harmonic transition-state theory on r²SCAN+rVV10//rev-vdW-DF2 gives the reaction CH2CC* → CHCC* + H* on Hf/N-terminated HfN(100) (remark: the same calculation in rev-vdW-DF2 missed its lab check on barriers) a log10 of the forward rate coefficient in s⁻¹ at 200 °C of 1.1, a log10 of the forward rate coefficient in s⁻¹ at 300 °C of 3.2, a log10 of the forward rate coefficient in s⁻¹ at 400 °C of 4.7 and a log10 of the reverse rate constant in s⁻¹ at 300 °C, per site at unit coverages of 3.4.